Calculated properties

Crystal  Space group  System  Method  Result
hexagonal NaBaV3O9  P-6c2  gap: G0W0  the Bethe-Salpeter equation (on r2SCAN's bands)  S_1 exciton binding energy (BSE) 2.310 eV; energy separation from S_1 to the first bright excitonic state 858 meV; energy spacing from the lowest singlet exciton (S_1) to the first nondark one 0.000 meV; total oscillator strength density of the lowest-lying bright exciton 0.23 per nm³; first bright exciton's oscillator strength in its most strongly absorbed polarisation 0.3 per nm³; singlet–triplet exchange splitting of the lowest exciton 398.1 meV
hexagonal YSn4O(PO4)3  P63  gap: G0W0  the Bethe-Salpeter equation (on r2SCAN's bands)  S_1 exciton binding energy (BSE) 0.602 eV; energy separation from S_1 to the first bright excitonic state 0.000 meV; energy spacing from the lowest singlet exciton (S_1) to the first nondark one 0.000 meV; total oscillator strength density of the lowest-lying bright exciton 0.84 per nm³; first bright exciton's oscillator strength in its most strongly absorbed polarisation 1.3 per nm³; singlet–triplet exchange splitting of the lowest exciton 533.5 meV
trigonal Cu3GaBr2Cl4  P31m  -  the Bethe-Salpeter equation (on r2SCAN's bands)  S_1 exciton binding energy (BSE) 0.432 eV; energy separation from S_1 to the first bright excitonic state 0.000 meV; total oscillator strength density of the lowest-lying bright exciton 0.18 per nm³; singlet–triplet exchange splitting of the lowest exciton 45.0 meV
AlAsF6  R-3  gap: G0W0  the Bethe-Salpeter equation (on r2SCAN's bands)  S_1 exciton binding energy (BSE) 1.600 eV; energy separation from S_1 to the first bright excitonic state 0.000 meV; total oscillator strength density of the lowest-lying bright exciton 6.84 per nm³; first bright exciton's oscillator strength in its most strongly absorbed polarisation 10.3 per nm³; singlet–triplet exchange splitting of the lowest exciton 1722.1 meV
orthorhombic cesium tetrafluoroantimonate(III)  Pmmn  -  the Bethe-Salpeter equation (on r2SCAN's bands)  S_1 exciton binding energy (BSE) 2.518 eV; energy separation from S_1 to the first bright excitonic state 0.000 meV; energy spacing from the lowest singlet exciton (S_1) to the first nondark one 0.000 meV; total oscillator strength density of the lowest-lying bright exciton 1.24 per nm³; first bright exciton's oscillator strength in its most strongly absorbed polarisation 3.7 per nm³; singlet–triplet exchange splitting of the lowest exciton 1701.4 meV
trigonal Sr2MgH6  P-3m1  -  the Bethe-Salpeter equation (on r2SCAN's bands)  S_1 exciton binding energy (BSE) 0.310 eV; energy separation from S_1 to the first bright excitonic state 163 meV; energy spacing from the lowest singlet exciton (S_1) to the first nondark one 163 meV; total oscillator strength density of the lowest-lying bright exciton 3.09 per nm³; first bright exciton's oscillator strength in its most strongly absorbed polarisation 9.3 per nm³
monoclinic niobium oxide dichloride  C2  -  the Bethe-Salpeter equation (on r2SCAN's bands)  S_1 exciton binding energy (BSE) 0.851 eV; singlet–triplet exchange splitting of the lowest exciton 301.1 meV
triclinic Na2InRhF8  P-1  -  the Bethe-Salpeter equation (on r2SCAN's bands)  S_1 exciton binding energy (BSE) 4.105 eV; singlet–triplet exchange splitting of the lowest exciton 640.2 meV
rhombohedral yttrium amide  R3c  -  the Bethe-Salpeter equation (on r2SCAN's bands)  S_1 exciton binding energy (BSE) 0.690 eV; energy separation from S_1 to the first bright excitonic state 0.000 meV; energy spacing from the lowest singlet exciton (S_1) to the first nondark one 0.000 meV; total oscillator strength density of the lowest-lying bright exciton 2.45 per nm³; first bright exciton's oscillator strength in its most strongly absorbed polarisation 7.3 per nm³; singlet–triplet exchange splitting of the lowest exciton 95.3 meV
tetragonal niobium oxytribromide  P-421m  -  the Bethe-Salpeter equation (on r2SCAN's bands)  S_1 exciton binding energy (BSE) 0.942 eV; energy separation from S_1 to the first bright excitonic state 291 meV; total oscillator strength density of the lowest-lying bright exciton 0.68 per nm³; first bright exciton's oscillator strength in its most strongly absorbed polarisation 1.0 per nm³; singlet–triplet exchange splitting of the lowest exciton 375.4 meV
cubic Cs2PtH6  Fm-3m  -  the Bethe-Salpeter equation (on r2SCAN's bands)  S_1 exciton binding energy (BSE) 1.289 eV; energy separation from S_1 to the first bright excitonic state 407 meV; total oscillator strength density of the lowest-lying bright exciton 4.73 per nm³; first bright exciton's oscillator strength in its most strongly absorbed polarisation 4.7 per nm³; singlet–triplet exchange splitting of the lowest exciton 688.5 meV
cubic SnPoF6  Fm-3m  -  the Bethe-Salpeter equation (on r2SCAN's bands)  S_1 exciton binding energy (BSE) 0.367 eV; energy separation from S_1 to the first bright excitonic state 0.000 meV